RPBE gives a 2-atom Sb cluster on Ru(0001), with a quarter layer of O in hcp hollows (2×2) (lowest form found, unreacted with the surface) (remark: the same calculation in r2SCAN+rVV10 missed its lab check; rests on an intact structure that is metastable against reacting with the surface) an energy per atom to break the cluster up completely into isolated adatoms on the surface of -0.17 eV, a dissociation energy for loss of one atom as an isolated adatom of -0.33 eV and a cluster binding energy per atom with respect to atoms in vacuum (> 0 if bound) of 3.16 eV.